CaTi2O4 (space group Cmcm) / PBEsol+U / wavenumber of the most intense infrared band 378 cm⁻¹ / absolute infrared intensity of the most intense band 1749 km/mol / total IR intensity 6706 km/mol / frequency of the highest polar LO mode 745 cm⁻¹
Co2 Mg3 O7 (space group Cmc2<sub>1</sub>) / r2SCAN+U and HSE06 / wavenumber of the most intense infrared band 495 cm⁻¹ / absolute infrared intensity of the most intense band 913 km/mol / total IR intensity 10223 km/mol / frequency of the highest polar LO mode 725 cm⁻¹
KPuP2S7 (space group P21/c) / r2SCAN and PBEsol+U / wavenumber of the most intense infrared band 464 cm⁻¹ / absolute infrared intensity of the most intense band 463 km/mol / total IR intensity 3145 km/mol / frequency of the highest polar LO mode 631 cm⁻¹
TiRuAl2 (space group F-43m) / r2SCAN / wavenumber of the most intense infrared band 192 cm⁻¹ / absolute infrared intensity of the most intense band 3532 km/mol / total IR intensity 3581 km/mol / frequency of the highest polar LO mode 386 cm⁻¹
Nb1 O4 Rh1 (space group I4<sub>1</sub>md) / r2SCAN / wavenumber of the most intense infrared band 425 cm⁻¹ / absolute infrared intensity of the most intense band 1225 km/mol / total IR intensity 7360 km/mol / frequency of the highest polar LO mode 813 cm⁻¹
Ge2 O6 Sn1 (space group C2/c) / r2SCAN / wavenumber of the most intense infrared band 666 cm⁻¹ / absolute infrared intensity of the most intense band 1071 km/mol / total IR intensity 5998 km/mol / frequency of the highest polar LO mode 1005 cm⁻¹
Co1 Cu1 F6 Sr1 (space group C2) / r2SCAN+U and HSE06 / wavenumber of the most intense infrared band 376 cm⁻¹ / absolute infrared intensity of the most intense band 356 km/mol / total IR intensity 1841 km/mol / frequency of the highest polar LO mode 524 cm⁻¹
Ba2 Hf1 S2 Se2 (space group I4/mmm) / r2SCAN+rVV10 and r2SCAN / wavenumber of the most intense infrared band 355 cm⁻¹ / absolute infrared intensity of the most intense band 1947 km/mol / total IR intensity 4315 km/mol / frequency of the highest polar LO mode 413 cm⁻¹